- monoclinic hafnium oxide, native hafnium interstitial, net spin 0 μB at charge 0 and 1 μB at charge -1: DD-r²SCAN (0/-1) thermodynamic transition level above the valence band edge 5.69 eV, (0/-1) thermodynamic transition level below the conduction band edge 0.89 eV
- silicon (100) surface in the 2×1 reconstruction with one hydrogen atom bonded to each dimer atom, C atom (in C2H6N; bonded to 3 H and N; one of 2 alike) of reacted Sn(NMe2)4 (split into C6H18N3Sn (on Si) and C2H6N (on Si)), coverage 0.85 per nm²: r²SCAN ΔSCF on r²SCAN+rVV10 geometries (remark: its lab check passed, but had no case like this; other products may be lower) C 1s binding energy (referenced to the vacuum level of the adsorbate-free surface, calibrated to one measured line) 289.80 eV
- clean Cu(111) surface, reaction BuPO3H2 → O2P(OH)Bu* + H* (by O-H scission; BuPO3H2 = butylphosphonic acid), 1.48 nm² cell, gas at 10 Pa: transition-state theory on r²SCAN+rVV10 (remark: this method missed its lab check on sticking probabilities; assumes that the H is carried off) log10 of the net rate per site in s⁻¹ at 150 °C, for this reaction in the absence of competing ones 4.3, log10 of the net rate per site in s⁻¹ at 250 °C, for this reaction in the absence of competing ones 4.3, log10 of the net rate per site in s⁻¹ at 350 °C, for this reaction in the absence of competing ones 4.2, log10 of the net rate per site in s⁻¹ at 450 °C, for this reaction in the absence of competing ones 4.1
- polar orthorhombic HfO2 (space group 29) with cation-site Ca at 3.12% and compensating O vacancies on 1.56% of the O sublattice, (111) film at +2% biaxial strain, one quasi-random Hf31CaO63 cell, uniform polarization reversal with the polar and spacer layers swapping roles: HSE06 on r²SCAN+rVV10 geometries (remark: another path to the same state is lower) theoretical Eg (at the transition state) 5.5 eV